DFT results

Task: estimate the DFT (LDA) result for KTP-type KTiO(AsO4).
Answer: ion-clamped dielectric constant 3.86